Compound; Symmetry; Case; Functional; Result
Ba4Ta2O9; P63/m, No. 176; Ti atom occupying a Ta lattice site (TiTa), 1/4 substitution; DFT-PBEsol; "unit cell dimension a 6.023 Å; unit cell dimension c 16.42 Å; ⟨d⟩ from the doped site to its 3 NNs 1.836 Å; relative variation of the volume per atom -1.005 %"
Na2PdC2; P-3m1, No. 164; B atom occupying a C lattice site (BC), 1/12 substitution; DFT-r2SCAN; "unit cell dimension a 4.460 Å; unit cell dimension c 5.271 Å; mean shortest interatomic distance from the doping site 1.395 Å; relative variation of the volume per atom 1.627 %"